Calculated properties

When LiCl (Fm-3m) is measured, the band gap is 9.4 eV (rock salt, mostly low-temperature values). At the SCAN level, rock-salt LiCl (Fm-3m) shows a computed E_g of 7.36 eV.
At the MACE-MPA-0 (machine-learned potential) level, NiCoMn₂ (P4/mmm) shows a softest optical mode frequency at q = 0 (negative if unstable) of 177.3 cm^-1.
At the PBE level, Na2LiN3C3O3 (Cm) shows a formation energy per atom of -1.00 eV atom⁻¹.
According to PBE, the (11-20) surface of MgCdTe2 (P3m1) (9.3 Å film) has a computed E_g of 1.99 eV.
At the PBE level, Al₂NiPt (1 0 0) (Pmn2₁) (6.2 Å film) shows a WF of 4.68 eV.
At the HSE06@PBE level, Rb₄HCl₃ (1 1 0) (P4/mmm) (12.9 Å film) shows an electron affinity of 0.79 eV.
According to LDA, Nb₂C (P-3m1) has an electronic density of states near the Fermi level (within about 0.2 eV) of 0.497 states/eV per atom and a ⟨v_F⟩ of 2.976 10⁵ m/s.
According to r2SCAN, CoRuGeSi (1 0 0) (P2₁) (13.9 Å film) (remark: doubtful) has a WF of 4.44 eV.